When CaZn₃SeTe₃ (space group R3m) (at 2 GPa) is calculated with DFT-r2SCAN, the lattice constant a is 4.319 Å, the lattice constant c is 43.17 Å, the density is 4.986 g/cm³, the mean distance to the nearest neighbour is 2.589 Å, the shortest distance from Te to its first shell of neighbours is 2.612 Å and the longest distance from Te to its first shell of neighbours is 2.644 Å.
We ran vdW-DF2 on ScIn3O6 (space group Pmn21) (remark: doubtful: the cell and its end members may not have kept one structure) and found that its energy of mixing from Sc2O3 and In2O3 in the Pnma structure is 13.42 meV/atom.
When Cd₅ZnSe₂Te₄ (space group P3m1) is calculated with PBEsol+U, the volume is 31 Å³/atom.
When Sn₂GeSeS₂ (space group Cm) is calculated with PET-MAD-S 1.6 (machine-learned potential) (remark: doubtful: it relaxed to a cell whose proportions differ from the given one's by over 8%), the bulk modulus is 28 GPa.
We ran DFT-HSE06 on Y₂ZnAlC (space group P4/mmm) and found that its volume is 19 Å³/atom.
We ran DFT-PBEsol on MgCdSi2As4 (space group I-4) and found that its calculated band gap is 1.1 eV.
When TiV₃Mo₂C₃ (space group P3m1) is calculated with MACE-MPA-0 (machine-learned potential), the lowest optical phonon at the zone centre (negative if imaginary) is 50.48 cm⁻¹.
We ran DFT-HSE06 on WSiGe (space group P3₂12) and found that its elastic Debye temperature is 489.5 K.
When Ge7S5Se2 (space group R-3m) is calculated with DFT-HSE06, the formation energy is -0.1 eV/atom.
We ran r²SCAN+D3(BJ) on InAlO₃ (space group C2/m) and found that its formation energy is -2.5 eV/atom.
When Ag₂Zn₃ (space group R3̄m) is calculated with DFT-PBEsol, the volume is 15 Å³/atom.
When Zn₂CoSn (space group P6₃/mmc) is calculated with MACE-MPA-0 (machine-learned potential) (remark: without LO-TO splitting), the highest zone-center phonon frequency is 239 cm-1.
We ran GFN1-xTB (tight binding) on Ga3AlN4 (space group I-42m) (-3% uniaxial strain along [001]) and found that its volume is 13 Å³/atom.
We ran PET-OMat-S (machine-learned potential) on LaAgGa₂Al (space group I4̄m2) and found that its lowest optical phonon at the zone centre (negative if imaginary) is 58.37 cm⁻¹.
We ran vdW-DF-cx on IrSnSe₄ (space group C2/m) (remark: without LO-TO splitting) and found that its highest zone-center phonon frequency is 213 cm-1.
We ran DFT-HSE06 on ScZr3Sn2 (space group P-4m2) and found that its calculated band gap is 0.0 eV.
When BaZn₂Si₂ (space group P3̄m1) is calculated with PET-OMat-S (machine-learned potential) (remark: without LO-TO splitting), the highest zone-center phonon frequency is 275 cm-1.
When KIrTe2 (space group P-3m1) is calculated with PBEsol0 (remark: without LO-TO splitting), the highest zone-center phonon frequency is 198 cm-1.
We ran SevenNet-l3i5+D3(BJ) (machine-learned potential) on SrCaBi₂O₆ (space group R3) and found that its bulk modulus is 86 GPa.
We ran DFT-HSE06 on CsRbK₂OI₂ (space group I4mm) and found that its formation energy is -1.4 eV/atom.
When LaPtSbO₆ (space group P312) is calculated with MACE-MPA-0 (machine-learned potential), the elastic constant C44 is 45.43 GPa, the Poisson's ratio (Hill average) is 0.343, the longitudinal speed of sound in a polycrystal is 5.111 km/s, the transverse speed of sound in a polycrystal is 2.497 km/s and the elastic Debye temperature is 344.2 K.
When ScTaO₄ (space group I4̄m2) (-1.5% uniaxial strain along [001]) is calculated with DFT-HSE06, the calculated band gap is 3.7 eV.
When CSi₃ (space group R3m) is calculated with MS-PBEl, the volume is 15 Å³/atom.
We ran PET-OMat-S (machine-learned potential) on CuRh₃ (space group P4/mmm) and found that its elastic constant C44 is 137.2 GPa, its Poisson's ratio (Hill average) is 0.286, its longitudinal speed of sound in a polycrystal is 5.550 km/s, its transverse speed of sound in a polycrystal is 3.037 km/s and its elastic Debye temperature is 422.6 K.